First-principles data

| compound | space group | functional | ΔE_f [eV per atom] |
|---|---|---|---|
| Yb2ScInO (ytterbium scandium indium oxide) | P4/mmm, #123 | optB88-vdW | -1.68 |
| Cd3HgS2Se2 | R3m, #160 | LDA | -0.50 |